[PBEsol] ordered Sr₀.₅Ca₀.₅YAu₂Zn₂ (space group C2/m) (remark: doubtful: the average over energy may be far from the value at the Fermi level itself, and can even change the other way): density of states within about 0.4 eV of the Fermi energy = 0.623 states/eV per atom
[LDA] Hf₂TiN (space group Immm): density of states within about 0.2 eV of the Fermi energy = 0.627 states/eV per atom, average vF = 3.340 10⁵ m/s
[HSE06] ScRuNiSn (space group F-43m): calculated electronic band gap = 0.00 eV
[HSE06] Ta₄Ti₃ (space group P6/mmm): lowest q = 0 optical phonon frequency ν_opt (minus sign if imaginary) = -75.57 cm-1
[vdW-DF-cx] InGa4P5 (space group I-4m2): average volume per atom = 21.2 Å³/atom
[PET-MAD-S 1.6 (machine-learned potential)] CuLa₂N₂ (space group I4/mmm): average volume per atom = 17.3 Å³/atom
[SevenNet-0 (machine-learned potential)] Zr4VCr3Ge4 (space group C2/m): average volume per atom = 16.5 Å³/atom
[PBEsol+DMFT] Co₂Sn₃ (space group P-3m1): calculated electronic band gap = 0.00 eV
[WC] zinc-blende Si₀.₅Ge₀.₅, +2.25% uniaxial strain along [110], other dimensions held: lowest q = 0 optical phonon frequency ν_opt (minus sign if imaginary) = 395.4 cm-1
[HSE06] Cs2NaLiSe2 (space group P-4m2): calculated electronic band gap = 3.35 eV
[PET-OMat-S (machine-learned potential)] MgPb₂Sn₃Te₆ (space group C2/m) (remark: without LO-TO splitting): highest-frequency Γ mode without LO–TO splitting = 174 cm-1
[SevenNet-0 (machine-learned potential)] BaNi₂Ga₂ (space group I4/mmm): bulk modulus = 58 GPa